With HSEsol, we obtain for Ti4Nb4Ir in I4/mmm a density of states within about 0.2 eV of the Fermi energy of 1.060 states/eV per atom.